B2GP-PLYP-D3(BJ)//ωB97X-D3(BJ) gives the gas-phase ion-pair formation e⁻ + GaH2(NMe2) → GaH2⁻ + NMe2⁺ (rearranged) + e⁻ (remark: not checked against measurements) an E_th (thermochemical, 0 K) of 8.18 eV.